Calculated properties

* diffusion of the pair of substitutional Ti and a vacancy on Al sites along the Σ5 (210)[001] symmetric tilt grain boundary in L12 Al3Sc: RPBE (remark: not checked against measurements; not relaxed in its magnetic state) energy barrier to migration along [001] 0.83 eV, energy barrier to migration along [1-20] 1.23 eV, lowest-direction migration energy relative to bulk -0.19 eV, migration barrier in the easiest direction minus the bulk's, plus the segregation energy -1.27 eV
* amorphous In-Zn oxide (In:Zn = 2:1), In atom (bonded to 6 O; 2.83 Å from the defect) at interstitial H (charge -1; as a hydroxyl; nearest metals In at 2.4 Å, In at 2.5 Å, Zn at 2.6 Å, In at 2.7 Å and In at 2.8 Å): HSE06 on r2SCAN geometries (remark: such values missed their lab check, which had only other elements; a learned potential made the glass; it may ionize in a larger cell; metals trap two of the electrons, and in HSE06 such forms are almost never as stable as charge +1; includes a lasting rearrangement of the glass) ¹¹⁵In C_Q 168 MHz